DFT results

TiGaGe in Cmcm, #63, (151) surface plane by r2SCAN → surface energy 1.27 J/m2
CaSc2Pt3 in P4/mmm, #123 by r2SCAN → density 10.53 g/cm³, energy above competing phases -3 meV/atom, cohesive energy 5.74 eV/atom, states at Fermi level 0.50 per eV per atom
Cr4Ti2O9 in Cc, #9 by r²SCAN+U → density 4.91 g/cm³, energy above competing phases 26 meV/atom
CuMgVO4 in Cmcm by r2SCAN → density 4.39 g/cm³, energy above competing phases 19 meV/atom, cohesive energy 5.37 eV/atom
α-B by r2SCAN → net moment 0.00 μB/atom
Hf4C3O in Cmmm by r²SCAN, intrinsic part, bands filled at 300 K → spin Hall conductivity in r2SCAN with the spin along its own flow 126 ħ/e S/cm, spin Hall conductivity in r2SCAN -153 ħ/e S/cm
Zr5N6 in C2/m, #12 by r2SCAN → energy of formation -1.84 eV/atom
Ni4V2O9 in P-3c1, #165, (10-14) surface plane by r²SCAN+U → surface energy 0.97 J/m2